First-principles data

DFT-r2SCAN predicts that trigonal CrRuV4 (P3m1) has a shear modulus of elasticity of 82 GPa and a Young's modulus (Y) of 222 GPa.
DFT-r2SCAN predicts that orthorhombic Si5Y3 (Fdd2) has a shear modulus of elasticity of 61 GPa and a Young's modulus (Y) of 148 GPa.
r2SCAN+rVV10 predicts that monoclinic Cu2Se3SiTeZn (Cm) has a shear modulus of elasticity of 30 GPa and a Young's modulus (Y) of 79 GPa.
r2SCAN+rVV10 gives monoclinic AgC2O2 (P21/c) a shear modulus of elasticity of 12 GPa and a Young's modulus (Y) of 32 GPa.
DFT-r2SCAN gives B20 nickel monosilicide (P213) a shear modulus of elasticity of 46 GPa and a Young's modulus (Y) of 128 GPa. In the lab, NiSi (Pnma) shows a Young's modulus of 132 GPa (average in polycrystalline thin film).
r2SCAN+rVV10 predicts that tetragonal As4GeSnZn2 (I-4) has a shear modulus of elasticity of 39 GPa and a Young's modulus (Y) of 99 GPa.
DFT-PBEsol predicts that Be8PbSi8Sb15 (C2) has a shear modulus of elasticity of 34 GPa and a Young's modulus (Y) of 87 GPa.
r2SCAN+rVV10 predicts that rhombohedral MgZrO3 (magnesium zirconate) (R32) has a shear modulus of elasticity of 76 GPa and a Young's modulus (Y) of 198 GPa.
DFT-r2SCAN gives tetragonal Al2CoMn (P4/mmm) a shear modulus of elasticity of 101 GPa and a Young's modulus (Y) of 235 GPa.
DFT-r2SCAN gives rhombohedral Mo2Nb3Ta2 (R-3m) a shear modulus of elasticity of 49 GPa and a Young's modulus (Y) of 135 GPa.
DFT-r2SCAN gives monoclinic Rh2Sc5 (C2/c) a shear modulus of elasticity of 22 GPa and a Young's modulus (Y) of 60 GPa.
DFT-r2SCAN gives La2H4Se (R-3m) a shear modulus of elasticity of 45 GPa and a Young's modulus (Y) of 112 GPa.
DFT-r2SCAN predicts that double perovskite Ca2FeIrO6 has a shear modulus of elasticity of 78 GPa and a Young's modulus (Y) of 203 GPa.
DFT-r2SCAN gives C3Nb4Si MAX phase a shear modulus of elasticity of 135 GPa and a Young's modulus (Y) of 345 GPa.
DFT-r2SCAN predicts that orthorhombic B2CoMn2 (Cmmm) has a shear modulus of elasticity of 163 GPa and a Young's modulus (Y) of 391 GPa.
DFT-r2SCAN predicts that Cu2CdIn2Se5 (C2221) has a shear modulus of elasticity of 21 GPa and a Young's modulus (Y) of 57 GPa.